A (0 0 1)-oriented surface of AgErSb2 (P4/nmm) was studied in r2SCAN (remark: on the Er side of (001), nearest to Er), where its r2SCAN H2* dissociation barrier equals 1.07 eV, its r²SCAN barrier height Eb for dissociative chemisorption of gaseous H2 equals 0.777 eV, its adsorption energy ΔE_ads of H2 dissociated into neighboring fragments, calculated with r2SCAN equals 0.31 eV and its energy of the H2 dissociation transition state with the r2SCAN functional equals 0.78 eV. Within r2SCAN, a (0001)-oriented surface of ZnCaSi (P-6m2) (remark: on (0001), nearest to Ca) is found to have a r2SCAN H2* dissociation barrier of 0.11 eV and an energy of the H2 dissociation transition state with the r2SCAN functional of -0.01 eV. The (114) surface of Ba3Ag4Au4 (Immm) was studied in r2SCAN (remark: on (114), next to Ag, Au and Ba), where its r2SCAN H2* dissociation barrier equals 0.48 eV, its r²SCAN barrier height Eb for dissociative chemisorption of gaseous H2 equals 0.414 eV, its adsorption energy ΔE_ads of H2 dissociated into neighboring fragments, calculated with r2SCAN equals -0.06 eV and its energy of the H2 dissociation transition state with the r2SCAN functional equals 0.41 eV. Within r2SCAN, a (0 1 0)-oriented surface of TaSc4N5 (Immm) (remark: on (010), next to N and Sc) is found to have a r2SCAN H2* dissociation barrier of 0.57 eV, a r²SCAN barrier height Eb for dissociative chemisorption of gaseous H2 of 0.467 eV, an adsorption energy ΔE_ads of H2 dissociated into neighboring fragments, calculated with r2SCAN of 0.29 eV and an energy of the H2 dissociation transition state with the r2SCAN functional of 0.47 eV. A (1 0 0)-oriented surface of ZnNa2SiSe4 (I-4) was studied in r2SCAN (remark: on (100), next to Se and Zn), where its r2SCAN H2* dissociation barrier equals 1.23 eV, its r²SCAN barrier height Eb for dissociative chemisorption of gaseous H2 equals 1.141 eV, its adsorption energy ΔE_ads of H2 dissociated into neighboring fragments, calculated with r2SCAN equals 1.09 eV and its energy of the H2 dissociation transition state with the r2SCAN functional equals 1.14 eV. Within r2SCAN, the (001) surface of Ba2RuO3 (Immm) (remark: on (001), next to Ba and O) is found to have a r2SCAN H2* dissociation barrier of 0.14 eV, a r²SCAN barrier height Eb for dissociative chemisorption of gaseous H2 of 0.008 eV, an adsorption energy ΔE_ads of H2 dissociated into neighboring fragments, calculated with r2SCAN of -0.13 eV and an energy of the H2 dissociation transition state with the r2SCAN functional of 0.01 eV. Within r2SCAN, a (0 1 0)-oriented surface of ZnCu2SiTe3S (Cm) (remark: on (010), next to Cu) is found to have a r2SCAN H2* dissociation barrier of 0.72 eV, a r²SCAN barrier height Eb for dissociative chemisorption of gaseous H2 of 0.639 eV and an energy of the H2 dissociation transition state with the r2SCAN functional of 0.64 eV. A (1 1 1)-oriented surface of NiSc2Si3 (Fmmm) was studied in r2SCAN (remark: on (111), next to Ni and Sc), where its r2SCAN H2* dissociation barrier equals 0.41 eV, its r²SCAN barrier height Eb for dissociative chemisorption of gaseous H2 equals 0.21 eV and its energy of the H2 dissociation transition state with the r2SCAN functional equals 0.21 eV.